Calculations on oxygen vacancy with incorporated fluorine near the interface between amorphous Al2O3 and the amorphous InGaZn4O7 beneath it (in the amorphous Al2O3, 0.1 Å away from interface 1) with hybrid DFT (HSE06) (remark: one site in one model; a nearby site is lower; a lower state of another sort isn't counted; a lower structure may be missing; not checked against measurements) yield a fluorine binding energy with respect to interstitial F 3.7 Å into amorphous Al2O3 (positive = bound), Fermi level at the valence-band maximum of amorphous InGaZn4O7 of 1.63 eV, a binding energy (positive if bound) relative to interstitial F 3.7 Å into the amorphous Al2O3, Fermi level at mid-gap of amorphous InGaZn4O7 of 2.20 eV and a binding energy versus interstitial F 3.7 Å into amorphous Al2O3, positive if bound, n-type limit with EF at the a-InGaZn4O7 CBM of 2.20 eV.
With RPBE on r2SCAN+rVV10 geometries, we obtain for single Fe atom on freestanding 1H-MoS2 monolayer with two adjacent S column vacancies (four S atoms missing) (remark: not checked against measurements; assumes that the spin changes freely; leaving the opening costs more) a permeation barrier across the sheet, referenced to the landing site of 1.79 eV.
Calculations on the reaction HfH3* + F* + SiH4(g) → HfH4* + SiH3F(g) at a top Hf atom (originally bonded to 6 F) on HfF4(100) (1.52 nm² cell) with ωB97M-V//r2SCAN+rVV10 (remark: not checked against measurements) yield a ΔE of ligand uptake of 0.99 eV.
With ωB97X-D3(BJ), we obtain for the gas-phase reaction Ru(chd)(CO)2 + SiH(OSiH3)3 → RuH(Si(OSiH3)3)(chd)(CO)2 (second reactant: a molecular model of a hydride; surface modeled: silica; chd: 1,3-cyclohexadiene) (remark: the bond is only partly broken in the product) a distance in the product between the formerly bonded H and Si atoms of 1.89 angstrom, a Mayer bond order (MBO) of the cleaved H–Si bond in the product of 0.33, a distance between the newly bonded Ru and H atoms in the product of 1.64 angstrom, a Mayer bond order (MBO) of the newly formed Ru–H bond in the product of 0.57, a distance between the newly bonded Ru and Si atoms in the product of 2.36 angstrom and a Mayer bond order (MBO) of the newly formed Ru–Si bond in the product of 0.73.
With r2SCAN+rVV10, we obtain for atomic O adsorbed on fluorinated monoclinic HfO2(-111), with 18.3 F per nm² (coverage 0.76 per nm²) (remark: the surface is metastable, as it has a lower form; a bond of the surface opens) a slab deformation energy of 1.94 eV, an adsorbate-surface interaction energy E_int at the adsorbed geometry of -3.59 eV, an adsorption energy contribution from nonlocal vdW correlation of -0.06 eV, a ΔZPVE upon adsorption of 0.09 eV and a maximum harmonic frequency of the adsorbate of 872 1/cm.
With HSE06 + transition-state theory with r2SCAN prefactors, we obtain for V_O defect in amorphous InGaZnO4 with a low density of 5.24 g/cm³ (168-atom supercell, sample 3) (remark: a learned potential made the glass; not checked against measurements; corrected for the glass's own relaxation) a log10(D [cm²/s]) (q = +2, T = 100 °C) of -24.1, a log10(D [cm²/s]) (q = +2, T = 200 °C) of -18.8, a log10(D [cm²/s]) (q = +2, T = 300 °C) of -15.3 and a log10(D [cm²/s]) (q = +2, T = 400 °C) of -13.0.
Calculations on an adlayer of acac on Ni-terminated δ-Ni2Si(100) (axes b < a < c) (1.57 nm² cell, acac: acetylacetonate) with RPBE//rev-vdW-DF2 (remark: not checked against measurements; lies above a mixture of thinner and denser layers in rev-vdW-DF2) yield an average formation energy per adsorbate at a coverage of 2.5 nm⁻², relative to gas-phase CH4, H2O and H2 of 6.69 eV.
Calculations on the oxidative addition Rh(acac)(CO) (g) + SiH2Cl2 (g) → RhH(SiHCl2)(acac)(CO) (g) (acac: acetylacetonate) with PBE0-D3(BJ)//ωB97X-D3(BJ) (remark: the same calculation in ωB97M-V missed its lab check on transition metals' reaction enthalpies) yield an enthalpy of reaction at 298 K of -186.4 kJ mol⁻¹.
Calculations on the aqueous cleavage of the Si-N bond of Si(NH2)2-NH in the ring Si(NH2)2NH(SiH2NH) (a cluster model of silicon nitride) by acid hydrolysis with H3O⁺ (3 further explicit waters, etchant at 1 mol/L, associative path) with PBE0-D3(BJ)/SMD//B3LYP-D4 (remark: this method missed its lab check; in ωB97M-V/SMD it lies below a neighboring minimum, so is no barrier from that side) yield a relative Gibbs energy of TS2 (hydrogen transfer, 25 °C, separated reactants as zero) of -20.0 kJ mol⁻¹ and a relative free energy of TS3 (2 H transfers, 25 °C, isolated reactants = 0) of -22.7 kJ mol⁻¹.
With B2GP-PLYP-D3(BJ)//ωB97X-D3(BJ), we obtain for electron-impact cracking of SnH(NH2)2 gas to Sn(NH2)2⁺ + H + 2e⁻ (remark: not checked against measurements) a thermodynamic threshold energy at 0 K of 9.36 eV.
With r2SCAN+rVV10, we obtain for complex of N_Te and an adjacent in-plane V_Te in a free-standing 2H-phase MoTe2 monolayer (remark: a lower bound, as the guest's own compounds aren't counted; not checked against measurements) a neutral defect formation energy (Mo-rich, N from N2 gas) of 2.61 eV and a neutral defect formation energy (Te-rich, N from N2 gas) of 3.27 eV.
Calculations on the reaction NH2* + benzotriazole → C6H4N3* + NH3 on amorphous Si3N4, surface groups: 4.3 NH2/nm² + 4.3 NH/nm² (A = 1.16 nm², P = 10 Pa) with transition-state theory on r2SCAN+rVV10 (remark: this method missed its lab check on sticking probabilities; its edge-sharing tetrahedra may be unusually reactive; one patch of a glass that a learned potential made; the saddle may be that of another motion; the slab has a lower form) yield a kB T² d ln k/dT for the reaction from the adsorbed state at 250 °C of 1.18 eV, a log10 of the attempt frequency for reaction from the adsorbed state in s⁻¹ at 250 °C of 12.9, a log10(k/s⁻¹) from the adsorbed state at 250 °C of 1.5, a log10 kr (reverse reaction, kr in s⁻¹) at 250 °C of 4.1 and a log10 γ (γ = reaction probability per collision) at 250 °C of -6.2.
With r2SCAN+rVV10, we obtain for ZnO:Mg (66.7 cat%), layered hexagonal structure with the layers fixed flat (zero stress, one Mg32Zn16O48 special quasirandom structure (SQS)) an effective coordination number of magnesium of 4.9, a d_mean(Mg), bond length of 2.033 angstrom, an effective coordination number of zinc of 4.8, a d_mean(Zn), bond length of 2.046 angstrom, an effective coordination number of oxygen of 4.9 and a d_mean(O), bond length of 2.037 angstrom.
Calculations on off-center N on Pt's site in Pt2Al3 [P-3m1, No. 164] with PBEsol + defect scattering theory (remark: not checked against measurements) yield an average residual resistivity per at.% over crystal directions, dilute limit of 33.2 μΩ cm per at.%.
With hybrid DFT (HSE06), we obtain for a Se_O center in alpha-quartz silica (charge -1, spin 1/2, about C1 symmetry, nucleus: O with 2 Si at 1.60 to 1.62 Å, 4.09 Å from the atom with the most spin) (remark: this charge is never the stable one) a net p-electron spin within the atom's projector augmented-wave sphere of 0.002 electrons.
Calculations on a P_O center in MgO (magnesium oxide) [Fm-3m, No. 225] (total magnetic moment 1 μB for q = 0 and 0 μB for q = -1) with hybrid DFT (HSE06) (remark: such values missed their lab check) yield a structural relaxation energy of the q = 0 state from the atomic positions of the q = -1 state of 1.06 eV, a Huang–Rhys factor on the q = 0 potential energy surface, starting from the q = -1 structure of 16, a ħΩ (charge 0, 0/-1 configuration coordinate) of 56 meV, a structural relaxation energy of the q = -1 state from the atomic positions of the q = 0 state of 1.09 eV, a Huang–Rhys factor on the q = -1 potential energy surface, starting from the q = 0 structure of 16 and a ħΩ (charge -1, 0/-1 configuration coordinate) of 58 meV.